With optB88-vdW//rev-vdW-DF2, we obtain for the CH3O-covered Si-terminated (10-11) surface of hexagonal MoSi2 (periodic surface cell of 1.07 square nanometres) (remark: not checked against measurements; the surface itself rearranges) a mean formation energy per adsorbate (5.6 per nm², against CH4(g), H2O(g) and H2(g)) of -0.17 eV, a mean formation energy per adsorbate (6.6 per nm², against CH4(g), H2O(g) and H2(g)) of -0.08 eV and a mean formation energy per adsorbate (8.4 per nm², against CH4(g), H2O(g) and H2(g)) of -0.01 eV.

With PBE0-D3(BJ)//ωB97X-D3(BJ), we obtain for the gas-phase dissociative ionization e⁻ + AlMe(tBu) → AlMe + tBu⁺ + 2 e⁻ (remark: not checked against measurements) a thermochemical threshold energy at 0 K of 8.09 eV.

Calculations on a Mn substitutional on Ga (Mn_{Ga}) in β-Ga2O3 (space group C2/m) (charge +1, spin 3/2, on the Ga site with 6 O at a mean 2.00 Å, about Cs symmetry, nucleus: Ga with 6 O at 1.92 to 2.13 Å, 3.1 Å from the atom with the most spin, mean of 2 alike) with r2SCAN on HSE06 geometries (remark: the isotropic part lacks core polarization; in a test radical the isotropic part was over 25% off the all-electron value) yield an isotropic ⁶⁹Ga hyperfine coupling a of 12.7 MHz and an axial ⁶⁹Ga hyperfine coupling b (A∥ = a + 2b) of 1.00 MHz.

With transition-state theory on rev-vdW-DF2//r2SCAN+rVV10, we obtain for Mo(CO)6 adsorbed on a full inhibitor layer of (dimethylamino)trimethylsilane (bound by SiMe3(NMe2) → SiC5H14N* + ½ H2; 2.0 per nm²), less one molecule per cell, on clean tungsten (110) surface (1.48 nm² periodic slab model) (remark: not checked against measurements; with estimated vibrations) a log10 of the rate constant of molecular desorption in s⁻¹ (150 °C) of 12.6.

Calculations on an O atom (of a hydroxyl; neighbours In at 2.25 Å (which has 5 O), In at 2.30 Å (6 O), In at 2.35 Å (6 O); H at 0.996 Å; 1.0 Å from the defect) at interstitial H (charge +1; as a hydroxyl; nearest metals In at 2.6 Å, In at 2.6 Å, In at 2.9 Å, In at 3.0 Å and In at 3.2 Å) in a-In2O3 (broadened by 1 eV, energy scale aligned to the experimental peak of ZnO) with LAK with a full core hole on r2SCAN geometries (remark: such values missed their lab check; a learned potential made the glass) yield an onset of the O K-edge absorption (where the cross-section reaches 0.25 Mb) of 533.29 eV, a centroid of the O K-edge absorption (over 528 to 548 eV) of 538.99 eV, a peak energy of the O K-edge absorption (1st of 3 peaks) of 535.0 eV, a peak energy of the O K-edge absorption (2nd of 3 peaks) of 537.7 eV and a peak energy of the O K-edge absorption (3rd of 3 peaks) of 539.5 eV.

Calculations on the gas-phase protolysis SiH2I2 + HCOOH → SiH2IOCHO + HI with ωB97X-D3(BJ) yield a Si-O distance (new bond in the first product) of 1.68 Å, a Si-O Mayer bond order (new bond in the first product) of 1.08, a Hirshfeld charge on the Si in the first product of 0.37 e, a H-I distance (new bond in the second product) of 1.61 Å and a H-I Mayer bond order (new bond in the second product) of 0.99.

With PW6B95-D3(BJ)//ωB97X-D3(BJ), we obtain for the gas-phase oxidative addition Rh(hfac)(CO) + NH3 → RhH(hfac)(NH2)(CO) (hfac: hexafluoroacetylacetonate) (remark: the same calculation in ωB97M-V missed its lab check on activation energies) an activation enthalpy at 298 K (from separated reactants, singlet path) of 0.4 kJ/mol.

Calculations on the reaction Hf(NMe2)4 → C8H23HfN4* + H* (by C-H scission; Hf(NMe2)4 = tetrakis(dimethylamido)hafnium) at a full inhibitor layer of hexanethiol (bound by HexSH → C6H13S* + ½ H2; 5.7 per nm²) on bare Ru(0001) (1.57 nm² cell, gas at 10 Pa) with transition-state theory on rev-vdW-DF2//r2SCAN+rVV10 (remark: not checked against measurements; from a constrained structure, not a true saddle; with estimated vibrations) yield a Arrhenius activation energy of the reaction from the adsorbed state (250 °C) of 7.64 eV, a log10 of the rate constant of the reaction from the adsorbed state in s⁻¹ (250 °C) of -65.0 and a log10 of the reaction probability per collision (250 °C) of -81.2.

Calculations on the dissociation of adsorbed H2O2 into 2 adsorbed OH on Rh(111) with 6.0 preadsorbed CH3C per nm² (periodic surface cell of 1.01 square nanometres) with r2SCAN+rVV10//rev-vdW-DF2 (remark: the same calculation in rev-vdW-DF2 missed its lab check on clean surfaces' barriers; the slab's lower magnetic state isn't used) yield an activation barrier from the adsorbed reactant of 0.19 eV and a reverse activation barrier from the separately adsorbed products of 2.88 eV.

Calculations on Li on W's site in amorphous WN (mean over sites) with RPBE on r2SCAN geometries (remark: not checked against measurements; a learned potential made the glass; only 1 site gave a value; sites were chosen for an easy hop of the host's atom) yield a binding energy to a neighbouring W vacancy (positive if they attract) of -0.62 eV.

Calculations on the gas-phase reaction Hf(NMe2)3(OSiH3) → Hf(NMe2)3 + OSiH3 with ωB97M-V//PBE0-D3(BJ) (remark: not checked against measurements) yield a bond dissociation enthalpy at 298 K of 590.7 kJ/mol, a Gibbs energy of reaction at 298 K and 1 bar of 542 kJ/mol, a Gibbs energy of reaction at 500 K and 1 bar of 505 kJ/mol and a Gibbs energy of reaction at 700 K and 1 bar of 468 kJ/mol.

With r2SCAN meta-GGA, we obtain for the 9 O atoms (those within 4 Å of the defect) at interstitial H (charge -1; as H on metal; nearest metals Zn at 1.6 Å, Zn at 1.7 Å, In at 3.3 Å, Zn at 3.4 Å and Zn at 3.4 Å) in amorphous InGaZnO4 of low density (5.24 g/cm³) (remark: not checked against measurements; a learned potential made the glass; usually not the lowest form at this charge; without the cell's charged background, about 0.2 eV higher per unit of positive charge) a mean initial-state O 1s binding-energy shift (relative to the same atoms without the defect) of -0.11 eV.

Calculations on Al(CH3CH(CH2)CH3)2 adsorbed on Al/Rh-terminated RhAl(110) with rev-vdW-DF2 yield a net Bader charge on the adsorbate of 0.56 e, a work function change on adsorption (one adsorbate per 1.01 nm²) of -0.58 eV and a highest harmonic wavenumber of the adsorbate of 2987 cm-1.

With transition-state theory on rev-vdW-DF2//r2SCAN+rVV10, we obtain for HfCl4 adsorbed on a full inhibitor layer of (dimethylamino)trimethylsilane (bound by SiMe3(NMe2) + H* → SiC3H9* + C2H7N; 2.5 per nm²), less one molecule per cell, on a-HfO2 with a surface OH coverage of 6.7 per nm² (1.19 nm² periodic slab model) (remark: not checked against measurements; one patch of a glass that a learned potential made; with estimated vibrations) a Arrhenius activation energy of molecular desorption (250 °C) of 2.04 eV, a log10 of the rate constant of molecular desorption in s⁻¹ (150 °C) of -6.1, a log10 of the rate constant of molecular desorption in s⁻¹ (250 °C) of -1.5 and a log10 of the rate constant of molecular desorption in s⁻¹ (350 °C) of 1.7.

Calculations on the gas-phase reaction TiH(OiPr)3 → Ti(OiPr)2 + iPrOH with ωB97M-V//PBE0-D3(BJ) (remark: not checked against measurements; unsure, as CCSD(T) disagrees) yield a reaction enthalpy at 298 K of 265.7 kJ/mol, a Gibbs energy of reaction at 298 K and 1 bar of 208 kJ/mol, a Gibbs energy of reaction at 500 K and 1 bar of 165 kJ/mol and a Gibbs energy of reaction at 700 K and 1 bar of 123 kJ/mol.

With r2SCAN ΔSCF, we obtain for an O atom (neighbours Zn at 1.93 Å (which has 4 O), Zn at 1.98 Å (4 O), Zn at 2.05 Å (4 O), In at 2.22 Å (6 O); 2.14 Å from the defect) at an O vacancy (charge +2; the missing O was bonded to 3 In and 1 Zn; nearest metals Zn at 1.7 Å, In at 2.6 Å, In at 2.7 Å, In at 2.8 Å and Zn at 3.2 Å) in amorphous In-Zn-O with In:Zn = 1:3 (remark: not checked against measurements; a learned potential made the glass; includes a lasting rearrangement of the glass; without the cell's charged background, about 0.2 eV higher per unit of positive charge) a core-level O 1s binding-energy shift (relative to its element's mean in the defect-free film) of 0.07 eV.